DFT results

## clean (100) surface of TiN, reaction [CH3S]* + Ru(EtCp)2 → EtCp* + [CH3S]Ru(EtCp) (Ru(EtCp)2 = bis(ethylcyclopentadienyl)ruthenium) at a full inhibitor layer of methanethiol (bound by MeSH → CH3S* + ½ H2; 6.2 per nm²), 1.78 nm² cell, gas at 10 Pa
transition-state theory on rev-vdW-DF2//r²SCAN+rVV10 results
remark: not checked against measurements; from a constrained structure, not a true saddle; its electronic state is in doubt; the final products' energy is unknown; with estimated vibrations
lg(r_net / s⁻¹) per site, competing pathways excluded, T = 150 °C: -66.2
lg(r_net / s⁻¹) per site, competing pathways excluded, T = 250 °C: -53.8
lg(r_net / s⁻¹) per site, competing pathways excluded, T = 350 °C: -45.3

## the aqueous cleavage of the Si-O bond of Si(OH)3-OSiH3 (a cluster model of SiO2) by HF2⁻, 1 further explicit water, etchant at 1 mol/L, associative path
LC-ωPBE-D3(BJ)/SMD//B3LYP-D4 results
remark: this method missed its lab check; the change with temperature is unreliable; with so few waters the separated reactants lie too high, so the etchant seems too reactive
per-bond log10 TST rate (rate in s⁻¹) for 1 M etchant at T = 80 °C: 4.5

## gaseous Co(NO), name: nitrosylcobalt
ωB97M-V without VV10//ωB97X-D3(BJ) results
remark: a ground state's spin is unsure; spin-contaminated; lacks the spin-orbit correction
dipole moment μ: 3.53 D

## gas-phase reaction Ti(NH2)(OMe)3 → Ti(OMe)3 + NH2
a collision-limit estimate on PBE0-D3(BJ) results
remark: not checked against measurements
log10 of an upper bound on the high-pressure rate constant in s⁻¹ at 200 °C: -16.1
log10 of an upper bound on the high-pressure rate constant in s⁻¹ at 300 °C: -9.9
log10 of an upper bound on the high-pressure rate constant in s⁻¹ at 400 °C: -5.5

## amorphous InGaZnO4 of low density (4.75 g/cm³), Zn atom (neighbours O at 1.89, 2.08, 2.10 and 2.13 Å; nearest metal Zn at 3.02 Å; 4.87 Å from the defect) at an O vacancy (charge +1; the missing O was bonded to 2 In and 1 Zn; nearest metals In at 2.0 Å, In at 2.5 Å, Zn at 2.7 Å, Ga at 3.3 Å and In at 3.6 Å)
HSE06 on r²SCAN geometries results
remark: a learned potential made the glass; this form is never the stable one in HSE06
l = 0 component of the spin population in the atom's PAW augmentation sphere: 0.002 electrons
l = 1 projected spin population in the atom's PAW augmentation sphere: 0.002 electrons
spin-up minus spin-down d occupation in the atom's PAW sphere: 0.001 electrons

## gas-phase reaction Hf(N(CH3)2)4 → Hf(N(CH3)2)3(CH3N) + CH3
a collision-limit estimate on ωB97M-V//PBE0-D3(BJ) with Lindemann falloff results
remark: not checked against measurements
upper bound on the rate constant as log10(k/s⁻¹), 300 °C, 100 Pa N2: -12.3

## gas-phase dissociative electron attachment e⁻ + tfac → CH3C(O)CHCO + CF3⁻, parent molecule: the neutral radical of the trifluoroacetylacetonato ligand
ωB97M-V//ωB97X-D3(BJ) results
remark: not checked against measurements
E_th (thermochemical, 0 K): -0.62 eV

## gaseous Ir(OH), name: hydroxoiridium
CCSD(T)//ωB97X-D3(BJ) results
remark: not checked against measurements
IE_ad: 8.76 eV

## oxygen vacancy near the a-SiO2/a-InGaZnO4 interface, 3.1 Å into the amorphous InGaZnO4 from interface 2, total charge +2, reaction: H in the O vacancy + H on a nearby anion → the vacancy + H2
DFT (r2SCAN) results
remark: one path at one site in one model; the H2 is bound to the site; the reactants have a lower arrangement; not checked against measurements
barrier for the forward reaction: 0.95 eV

## clean anatase TiO2(101) surface, surface Ti atom (bonded to 5 O, and to Cl of the adsorbate; 0.8 Å below the adsorbate-free surface's top heavy atom) beside the adsorbed product of the step MoO2Cl2 → MoO2Cl* + Cl*, coverage 0.86 per nm²
r²SCAN ΔSCF on r²SCAN+rVV10 geometries results
remark: its lab check passed, but had no case like this; its calibration, in a metal, may not carry over; the product may have lower forms; less sure for a transition metal in a compound
E_B(Ti 2p3/2) (adsorbate-free surface E_vac = 0, calibrated to one experimental line): 463.21 eV

## gas-phase reaction CH3CH2I → C2H5 + I
a collision-limit estimate on ωB97M(2)//PBE0-D3(BJ) with Lindemann falloff results
remark: not checked against measurements
upper bound on the rate constant as log10(k/s⁻¹), 300 °C, 100 Pa N2: -6.0

## amorphous SiO2 with 4.1 OH per nm², Mo(CO)6 adsorbed on a full inhibitor layer of (dimethylamino)trimethylsilane (bound by SiMe3(NMe2) + H* → SiC3H9* + C2H7N; 2.8 per nm²), 1.45 nm² cell
transition-state theory on rev-vdW-DF2//r²SCAN+rVV10 results
remark: not checked against measurements; one patch of a glass that a learned potential made; the slab has a lower form; with estimated vibrations
log10 of the molecular desorption rate constant in s⁻¹ at 150 °C: 12.3